{"formula": "bare TiO2 anatase (001) surface", "case": "surface Ti atom (bonded to 5 O; 0.6 Å below the surface's top heavy atom; one of 9 alike)", "xc": "r2SCAN on r2SCAN+rVV10 geometries", "remark": "the real surface's full reconstruction is left out", "atoms-in-molecules (AIM) charge on Ti in the ground state [e]": 2.26}
{"formula": "bare C54-TiSi2(001)", "case": "surface Ti atom (bonded to 8 Si, and to F of the adsorbate; 0.1 Å above the adsorbate-free surface's top heavy atom) beside reacted WF6 (split into F4W (on Si and Ti), F (on Si and Ti) and F (on Ti)), coverage 0.64 per nm²", "xc": "r2SCAN on r2SCAN+rVV10 geometries", "remark": "the thin slab distorts; the surface is metastable, as it has a lower form; other products may be lower", "atoms-in-molecules (AIM) charge on Ti in the ground state [e]": 1.39, "Bader charge of Ti with the core hole (hole charge included) [e]": 0.99}
{"formula": "clean TiN(100)", "case": "surface Ti atom (bonded to 5 N, and to Cl of the adsorbate; 0.1 Å above the adsorbate-free surface's top heavy atom) beside reacted HCl (split into Cl (on Ti) and H (on Ti)), adsorbate coverage of 0.86 per nm²", "xc": "r2SCAN on r2SCAN+rVV10 geometries", "remark": "other products may be lower", "atoms-in-molecules (AIM) charge on Ti in the ground state [e]": 1.94, "Bader charge of Ti with the core hole (hole charge included) [e]": 1.56}
{"formula": "sandwich of non-crystalline HfO2 between TiN(001) slabs (oxygen content raised by 5.2 atoms per nm²)", "case": "Ti atom (bonded to 5 N at 1.94 to 2.12 Å; 4.1 Å from the defect's centre; 0.3 Å into the electrode from the electrode's outer plane) at H on O's site (2.6 Å into the amorphous HfO2 from the electrode's outer plane) in a stack", "xc": "DFT-r2SCAN", "remark": "one small model of the interface; the stack has a lower, rebuilt form; atoms move off their sites", "titanium net charge from Bader partitioning of the ground-state density [e]": 1.89}
{"formula": "Ti adatom on freestanding pristine h-BN monolayer, biaxially stretched by 4%", "case": "at its adsorption site", "xc": "r2SCAN+rVV10", "Bader effective charge of Ti, positive for electron loss [e]": 0.44, "Ti magnetic moment (Hirshfeld) [Bohr magnetons]": 3.15, "spin moment of the whole cell (N↑ − N↓) [Bohr magnetons]": 4, "r_min(Ti–N) [Å]": 2.47, "r_min(Ti–B) [Å]": 2.48}